1. MgIr8 (I4/mmm): DFT (r2SCAN) nearest neighbours (Ir–Ir) 2.64 Å, nearest neighbours (Mg–Ir) 2.72 Å
2. La2RuPdN (P4/mmm, no. 123): DFT (r2SCAN) nearest neighbours (Ru–N) 1.90 Å, nearest neighbours (La–N) 2.62 Å, nearest neighbours (La–Pd) 3.24 Å
3. Ba5Sr4 (I4/mmm, no. 139): DFT (r2SCAN) nearest neighbours (Sr–Sr) 4.23 Å, nearest neighbours (Ba–Ba) 4.25 Å
4. Cs3RbMn2Cl8 (P-3m1, no. 164): r2SCAN+U+rVV10 nearest neighbours (Mn–Cl) 2.31 Å, nearest neighbours (Rb–Cl) 3.05 Å, nearest neighbours (Cs–Cl) 3.27 Å